SnGa5Mg7 in #44
functional: r2SCAN
Ga 4s orbital occupancy per atom: 1.4
gallium 4s band centre (filled states only, Fermi level at zero): -6.07 eV
Ga 4p orbital occupancy per atom: 2.8
gallium 4p band centre (filled states only, Fermi level at zero): -3.38 eV
Sn 5s orbital occupancy per atom: 1.8
tin 5s band centre (filled states only, Fermi level at zero): -6.64 eV

In5Mg6Sb in #10
functional: r2SCAN
Sb 5p orbital occupancy per atom: 4.0
antimony 5p band centre (filled states only, Fermi level at zero): -3.41 eV

BaPtB2O6 in #148
functional: r2SCAN
O 2p orbital occupancy per atom: 5.0
O 2p-band center vs. VBM (occupied states): -3.63 eV

Re2HgO8 in #147
functional: r2SCAN+rVV10
Hg 5d orbital occupancy per atom: 9.9
Hg 5d-band center vs. VBM (occupied states): -4.17 eV
Re 5d orbital occupancy per atom: 3.9
Re 5d-band center vs. VBM (occupied states): -4.28 eV
O 2p orbital occupancy per atom: 4.7
O 2p-band center vs. VBM (occupied states): -2.21 eV

C18H20N4O8 in #2
functional: r2SCAN+rVV10
C 2p orbital occupancy per atom: 2.7
C 2p-band center vs. VBM (occupied states): -4.91 eV
H 1s orbital occupancy per atom: 0.7
H 1s-band center vs. VBM (occupied states): -5.77 eV
O 2p orbital occupancy per atom: 4.5
O 2p-band center vs. VBM (occupied states): -3.41 eV

Pd5GaSi in P4/mmm
functional: r2SCAN
Pd 4d orbital occupancy per atom: 9.3
palladium 4d band centre (filled states only, Fermi level at zero): -2.88 eV
Ga 4s orbital occupancy per atom: 1.2
gallium 4s band centre (filled states only, Fermi level at zero): -6.50 eV
Ga 4p orbital occupancy per atom: 2.0
gallium 4p band centre (filled states only, Fermi level at zero): -3.64 eV

ScHfCoSi2 in C2/m
functional: r2SCAN
Sc 3d orbital occupancy per atom: 2.0
scandium 3d band centre (filled states only, Fermi level at zero): -2.26 eV
Hf 5d orbital occupancy per atom: 3.2
hafnium 5d band centre (filled states only, Fermi level at zero): -2.08 eV
Co 3d orbital occupancy per atom: 8.0
cobalt 3d band centre (filled states only, Fermi level at zero): -2.03 eV

KHS2O7 in #14
functional: r2SCAN
O 2p orbital occupancy per atom: 4.8
O 2p-band center vs. VBM (occupied states): -2.87 eV

InPt9Ni2 in #123
functional: r2SCAN
Ni 3d orbital occupancy per atom: 8.7
nickel 3d band centre (filled states only, Fermi level at zero): -1.93 eV
Pt 5d orbital occupancy per atom: 9.0
platinum 5d band centre (filled states only, Fermi level at zero): -3.48 eV
In 5s orbital occupancy per atom: 1.1
indium 5s band centre (filled states only, Fermi level at zero): -6.92 eV

PbCeI6 in C2/c
functional: r2SCAN+rVV10
I 5p orbital occupancy per atom: 5.2
I 5p-band center vs. VBM (occupied states): -1.37 eV

InPd5Mn4 in #47
functional: r2SCAN
Mn 3d orbital occupancy per atom: 5.4
manganese 3d band centre (filled states only, Fermi level at zero): -3.76 eV
Pd 4d orbital occupancy per atom: 9.4
palladium 4d band centre (filled states only, Fermi level at zero): -3.64 eV
In 5s orbital occupancy per atom: 1.1
indium 5s band centre (filled states only, Fermi level at zero): -6.71 eV

PtBa6P2 in #12
functional: r2SCAN+rVV10
Ba 5p orbital occupancy per atom: 6.0
barium 5p band centre (filled states only, Fermi level at zero): -14.23 eV
Pt 5d orbital occupancy per atom: 9.5
platinum 5d band centre (filled states only, Fermi level at zero): -3.10 eV
P 3p orbital occupancy per atom: 5.0
phosphorus 3p band centre (filled states only, Fermi level at zero): -1.91 eV